Calculated properties

[r²SCAN+rVV10] La4Sb2N2Se (C2/m): elastic constant C46 = -2.0 GPa
[r2SCAN] Ti2CoIn (C2/m): elastic constant C44 = 41.6 GPa, elastic constant C55 = 65.0 GPa, elastic constant C66 = 48.9 GPa, elastic constant C15 = 14.5 GPa, elastic constant C25 = -6.9 GPa, elastic constant C35 = -6.4 GPa
[r2SCAN] Mg8Ag2Au (C2/m): elastic constant C11 = 78.5 GPa, elastic constant C12 = 22.9 GPa, elastic constant C13 = 33.8 GPa, elastic constant C22 = 104 GPa, elastic constant C23 = 43.5 GPa, elastic constant C33 = 94.6 GPa
[r2SCAN] Mn5FeCo4 (P4/mmm): elastic constant C11 = 270 GPa, elastic constant C12 = 125 GPa, elastic constant C13 = 120 GPa, elastic constant C33 = 258 GPa, elastic constant C44 = 115 GPa, elastic constant C66 = 127 GPa
[r2SCAN] CaLaNi2Al4 (Amm2): elastic constant C11 = 141 GPa, elastic constant C12 = 57.0 GPa, elastic constant C13 = 45.4 GPa, elastic constant C22 = 153 GPa, elastic constant C23 = 48.5 GPa, elastic constant C33 = 86.3 GPa
[r2SCAN] Ba3Ca (Immm): elastic constant C11 = 15.6 GPa, elastic constant C12 = 7.8 GPa, elastic constant C13 = 8.0 GPa, elastic constant C22 = 19.9 GPa, elastic constant C23 = -0.3 GPa, elastic constant C33 = 24.3 GPa
[r²SCAN+rVV10] Ba2Ca2Sb2F (I4/mmm): elastic constant C11 = 76.8 GPa, elastic constant C12 = 28.5 GPa, elastic constant C13 = 20.8 GPa, elastic constant C33 = 67.1 GPa, elastic constant C44 = 21.2 GPa, elastic constant C66 = 36.6 GPa
[r²SCAN+rVV10] Ba6Ge2NF (P2_1/c): elastic constant C44 = 21.2 GPa, elastic constant C55 = 18.3 GPa, elastic constant C66 = 21.0 GPa, elastic constant C15 = 1.0 GPa, elastic constant C25 = 0.5 GPa, elastic constant C35 = -2.8 GPa
[r²SCAN+rVV10] Nb2VSe6 (P-1): elastic constant C44 = 24.4 GPa, elastic constant C55 = 35.1 GPa, elastic constant C66 = 18.0 GPa, elastic constant C14 = -0.5 GPa, elastic constant C15 = 2.8 GPa, elastic constant C16 = -1.9 GPa
[r²SCAN+U] SrMg14FeO16 (Pmmm): elastic constant C11 = 271 GPa, elastic constant C12 = 91.2 GPa, elastic constant C13 = 84.3 GPa, elastic constant C22 = 299 GPa, elastic constant C23 = 96.7 GPa, elastic constant C33 = 285 GPa
[r²SCAN+rVV10] CH6N6O5 (P-1): elastic constant C44 = 6.1 GPa, elastic constant C55 = 20.8 GPa, elastic constant C66 = 8.1 GPa, elastic constant C14 = 0.3 GPa, elastic constant C15 = -14.4 GPa, elastic constant C16 = 4.8 GPa
[r2SCAN] Au2Ga2Se3S (C2): elastic constant C46 = 10.8 GPa